α-Ti(HAsO4)2·H2O: calculated and measured properties

Density: calculated: r2SCAN+rVV10 3.43 g/cm³ | measured: 3.34 g/cm³ (α)